Calculated properties

r²SCAN run on baddeleyite-type hafnium oxide, (001) surface, 5.3 Å slab (remark: doubtful: a label or description may not fit the structure that was computed) finished: electron affinity χ = 2.65 eV [experiment: HfO2 (phase not stated): electron affinity 2.7 eV]
HSE run on ordered AlP0.5As0.5 in R3m, (11-20) surface, 9.9 Å slab finished: electron affinity χ = 4.47 eV
GGA-PBEsol run on InTiF4 in P-43m, (110) surface, 7.3 Å slab (remark: doubtful: the cells may differ in a second way, such as a distortion that only some of them made, so their differences needn't come from the stated change) finished: electron affinity χ = 2.94 eV
RPBE run on InGaTe2 in R-3m, (11-20) surface, 4.2 Å film finished: electron affinity χ = 4.54 eV
HSE06@PBE run on ZnPS3 in C2/m, sheet, 1 layer finished: electron affinity χ = 3.36 eV
revPBE+D3(BJ) run on Ga3Te2S, nanosheet finished: electron affinity χ = 3.62 eV
DFT-LDA run on BiSbS3, nanosheet finished: electron affinity χ = 5.25 eV
PBE+rVV10L run on MoSeTe in R3m, sheet, 2 layers (remark: doubtful) finished: electron affinity χ = 4.63 eV
GGA-PBEsol run on InGa2P3 in P3m1, (11-20) surface, 5.9 Å slab finished: electron affinity χ = 4.91 eV
GGA-PBE run on beta-GaAlO3 in C2/m, (100) surface, 11.8 Å film finished: electron affinity χ = 3.85 eV
GGA-PBEsol run on keatite (silica) in P4_32_12, (001) surface, 4.6 Å slab finished: electron affinity χ = 4.87 eV [experiment: SiO2 (phase not stated): electron affinity 0.9 eV]
GGA-PBEsol run on ordered GeS0.5Te0.5 in Cm, (010) surface, 4.0 Å slab finished: electron affinity χ = 4.01 eV
HSE run on B3 aluminum phosphide, (110) surface, 13.5 Å slab finished: electron affinity χ = 4.38 eV
GGA-PBE run on BC8 germanium, (110) surface, 5.0 Å film with H-terminated surfaces finished: electron affinity χ = 3.57 eV
LAK run on ordered In0.5Al0.5N in Pna2_1, (010) surface, 10.0 Å slab finished: electron affinity χ = 3.95 eV
HSE06@PBE run on alpha-SnS in Pnma, sheet, 1 layer finished: electron affinity χ = 2.81 eV [experiment: SnS (Pnma): electron affinity 3.65 eV (single crystal, 300 K, XPS and IPES)]
PBE+D3 run on germanium phosphide in C2/m, nanosheet, number of layers: 2 finished: electron affinity χ = 4.40 eV
HSE run on Al3AsSb2 in P3m1, (11-20) surface, 6.4 Å slab finished: electron affinity χ = 4.87 eV
GGA-PBEsol run on Li3Al2GaO6 in C2/m, (010) surface, 8.5 Å slab finished: electron affinity χ = 2.65 eV
r²SCAN run on Mg3Zn3SSe5 in Cm, (010) surface, 18.5 Å slab finished: electron affinity χ = 3.80 eV
PBE0@PBE run on magnesium germanium nitride in P3m1, (11-20) surface, 6.4 Å slab finished: electron affinity χ = 3.27 eV
GGA-PBE run on GaAl4P3As2 in Imm2, (100) surface, 4.0 Å slab finished: electron affinity χ = 3.67 eV
DFT-LDA run on Zn2PBr in R3m, sheet, 1 layer (remark: doubtful) finished: electron affinity χ = 4.18 eV
r²SCAN run on LaOBiTe2 in P4/nmm, (110) surface, 8.5 Å slab finished: electron affinity χ = 3.95 eV